Computed values

We ran r²SCAN+SOC on Ni2IrGe (P4/mmm, #123) and found that its theoretical maximum energy product is 9 kJ/m³.